PET-OMAD-S (machine-learned potential) run on tetragonal Na4S4Sn (space group P-421c, No. 114), uniaxially strained by -1% along [110] finished: energy relative to the unstrained cell = 0.263 meV/atom, uniaxial stress, positive in tension = -0.356 GPa